[r2SCAN] AuSbTe2 (Cmmm), Bi substituting for Te, 1 in 16 (remark: doubtful): substitution energy = 0.0 eV
[PET-MAD-S 1.6 (machine-learned potential)] monoclinic Ge2Sb4STe7 (Cm, No. 8), neutral V_Te (site 5 of 7), 42-atom cell, from the pure elements (remark: doubtful: it includes the strain energy of another functional's geometry): formation energy = 1.1 eV
[r2SCAN] hexagonal Zr4AuC2As (P-6m2, No. 187), Hf_Zr (site 2 of 2), 1 in 16: substitution energy = 0.0 eV
[r2SCAN] tetragonal LaRhCoAs2 (P4/nmm, No. 129), Ga_As (5-fold site), 12.5% Ga: lattice constant a = 4.253 Å, lattice constant c = 9.635 Å, mean distance from the doped site to its 5 nearest neighbours = 2.545 Å, change in volume per atom = 0.581 %
[HSE06] tetragonal TaW2Mo5 (I4/mmm, No. 139), neutral V_W, 32-atom cell, from the pure elements (remark: doubtful: it includes the strain energy of another functional's geometry): formation energy = 4.7 eV
[PET-OMAD-S (machine-learned potential)] orthorhombic CsRb3Ge2Cl6Br2 (Amm2, No. 38): volume = 32 Å³ per atom
[HLE17] tetragonal K2NaMnCl6 (I4/m, No. 87), Cs_K, 1 in 6 (remark: doubtful): net spin moment of the cell = 4 μB, largest spin moment on one atom = 4.032 μB
[EV93] monoclinic Ba2PdPH(010) surface (P21/m, No. 11), 6.6 Å film: electron affinity = 1.5 eV